Calculated properties

Task: estimate the RPBE//rev-vdW-DF2 result for the reaction CH3NHCH* → CH3NHC* + H* on Ru(0001) (remark: not checked against measurements).
Answer: reaction energy (each species adsorbed separately) -0.60 eV

Task: estimate the RPBE-D3//r²SCAN+rVV10 result for AlCl3 on the bare p(2×2)-reconstructed Si(100) surface with buckled dimers (adsorbed as the whole molecule, 0.85 per square nanometre) (remark: the same calculation in r2SCAN+rVV10 missed its lab check; counts from the monomer, though the vapour can be largely dimers).
Answer: adsorption energy (negative if bound) -1.84 eV

Task: estimate the r²SCAN result for an O atom (bonded to 1 In and 2 Ga; to 3 Ga without the defect; 3.50 Å from the defect) at an O vacancy (charge 0; the missing O was bonded to 3 Ga; nearest metals Ga at 1.7 Å, Ga at 1.9 Å, Ga at 2.4 Å, Ga at 2.8 Å and Zn at 3.3 Å) in InGaZnO4 (amorphous, quench rate = 3 K/ps) (remark: not checked against measurements; a learned potential made the glass; with the core hole its sign may differ).
Answer: initial-state O 1s binding-energy shift (relative to its element's mean in the defect-free film) -0.14 eV and initial-state O 1s binding-energy shift (relative to the same atom without the defect) -0.35 eV

Task: estimate the HSE06//r²SCAN+rVV10 result for the reaction HBr(g) → HBr(surface, split or whole) on initially uncovered monoclinic-phase HfO2 (-111) facet following adsorption of 6.9 HBr per square nanometre (1.31 nm² supercell) (remark: not checked against measurements; a rebuilt layer, which a real surface needn't reach).
Answer: mean reaction energy (from zero up to this coverage) -1.12 eV and mean reaction energy (from 5.3 per nm² up to this coverage) -0.38 eV